Calculated properties

## InHfZr₃AlN₂ (P3m1)
SevenNet-0 (machine-learned potential) results
bulk modulus: 138 GPa

## Ta (Im-3m)
revPBE results
bulk modulus: 196 GPa
measured: bulk modulus 191 GPa (bcc)

## TaNbN2 (Pmm2)
MACE-MPA-0 (machine-learned potential) results
bulk modulus: 410 GPa

## LiAgTa₂O₆ (R3)
MACE-MPA-0 (machine-learned potential) results
bulk modulus: 112 GPa